Calculated properties

With r²SCAN+rVV10, we obtain for the etch step (*O)2Si(OH)2 + H2O(g) → (*O)Si(OH)3 + *OH (H2O breaking the Si-O back bond) on α-quartz SiO2(0001) with 9.7 geminal OH groups per nm² (1.44 nm² surface cell) a Bader charge on the reacting Si atom in the transition state of 3.33 e and a Bader charge on the reacting H atom in the transition state of 0.66 e.